{"compound": "ilmenite-type LiNbO3", "system": "+5.4% [1-100]/[0001] shear strain", "method": "SevenNet-0 (machine-learned potential)", "energy relative to the unstrained cell [meV/atom]": 1.854, "shear stress [GPa]": 0.905}
{"compound": "BaCaBiF", "space_group": "P4/nmm", "method": "PET-MAD-S 1.6 (machine-learned potential)", "elastic constant C44 [GPa]": 19.59, "Poisson's ratio (Hill average)": 0.262, "longitudinal speed of sound in a polycrystal [km/s]": 3.228, "transverse speed of sound in a polycrystal [km/s]": 1.833, "elastic Debye temperature [K]": 194.3}